monoclinic K2PaCl6 (space group P21/c) | r2SCAN+rVV10 | formation energy: -2.34 eV/atom
triclinic Ba16CuHf3O24 (space group P-1) | r2SCAN0 | calculated band gap: 2.11 eV
R-Nb2O5(1 0 0) surface | r²SCAN | surface energy: 0.82 J/m2
monoclinic AuTi6O12Cl (space group C2/c) | HSE06 | formation energy: -2.86 eV/atom